Calculated properties

Q: What does r2SCAN give for the V_Ru–B complex in Ru₂Al₃ (#139) (B next to 4 Ru and 1 Al, one Al atom moved from its own site to a site of Ru)?
A: The shortest B-Ru interatomic distance is 2.13 Å, the shortest B-Al interatomic distance is 2.21 Å and the off-center displacement of B from the vacancy at the nearest ideal Al site is 0.71 Å.